Simulation summary

| Compound | Symmetry | Theory | Result |
|---|---|---|---|
| Sc₃Ir₂In₃ | P-62m, No. 189 | r2SCAN meta-GGA | per-atom electron population of the occupied Sc(3d) states 1.8; occupied Sc 3d band centre relative to E_F -2.16 eV; per-atom electron population of the occupied Ir(5d) states 8.1; occupied Ir 5d band centre relative to E_F -2.51 eV; per-atom electron population of the occupied In(5s) states 1.2; occupied In 5s band centre relative to E_F -5.84 eV |
| PdPt2Ga6 | P-3m1 | r2SCAN meta-GGA | unscreened plasma energy of the conduction electrons 7.84 eV; minimum Drude plasma frequency over polarization directions 7.58 eV; energy of the lowest-lying plasmon 14.77 eV; LSPR quality factor −ε′/ε″ (λ = 633 nm) 2.3; solar absorptivity of the opaque material 22 %; fraction of daylight transmitted by a 10-nm-thick film 47 % |
| Ca₂Cr₂O₇ | C2/m, No. 12 | r2SCAN+U | absolute value of eQV_zz/h at the chromium nucleus 12.3 MHz; highest zero-field quadrupole resonance frequency of the Cr nuclei 6.65 MHz |
| Y₂ScZrO | P4/mmm, No. 123 | r2SCAN meta-GGA | avg. Bader vol. (Y) 19.7 Å³; avg. Bader vol. (Sc) 16.7 Å³; avg. Bader vol. (Zr) 39.4 Å³; avg. Bader vol. (O) 13.3 Å³ |
| Ca₃Ni₇Zn₂ | R-3m, No. 166 | r2SCAN meta-GGA | interband imaginary permittivity ε″ at 0.5 eV 82; interband imaginary permittivity ε″ at 0.75 eV 63; interband imaginary permittivity ε″ at 1 eV 50; interband imaginary permittivity ε″ at 1.25 eV 38; interband imaginary permittivity ε″ at 1.5 eV 23; interband imaginary permittivity ε″ at 2 eV 16 |
| NaAlPo₂ | I4/mcm, No. 140 | r2SCAN+SOC | VB spin splitting 0.00 meV; VB spin-splitting coefficient α 0.00 eV Å; spin-splitting energy ΔE (CB) 0.00 meV; conduction-band spin-splitting coefficient α 0.00 eV Å |
| Sc₂ZnIn₃ | Fmmm, No. 69 | r2SCAN meta-GGA | interband imaginary permittivity ε″ at 3 eV 18; interband imaginary permittivity ε″ at 5 eV 7.2 |
| CsCa(NO₂)₃ | R3, No. 146 | r2SCAN meta-GGA | compression modulus 29 GPa |
| C₉H₈N₂O₇ | Fdd2, No. 43 | r2SCAN+rVV10 shifted to the HSE06 gap | direct optical absorption onset E_onset at 1 μm⁻¹ 6.04 eV; calculated excess of the optical onset over the energy gap 0.06 eV; direct optical absorption onset E_onset at 10 μm⁻¹ 6.80 eV; optical absorption coefficient for vertical transitions at a wavelength of 589 nm 0.00 per μm; ideal PCE at 0.5 μm absorber thickness (direct transitions only) 0.0 % |
| Ca₆AgIn₂ | P-3m1, No. 164 | r2SCAN meta-GGA | net magnetic moment μ 0.10 Bohr magnetons per atom |
| Ba₄Pt₃O₉ | P1, No. 1 | r2SCAN meta-GGA | m_e* 2.70 mₑ |
| Cr3PdP4 | Pm | r2SCAN meta-GGA | C11 220 GPa; C12 42.1 GPa; C13 65.5 GPa; C22 147 GPa; C23 59.1 GPa; C33 201 GPa |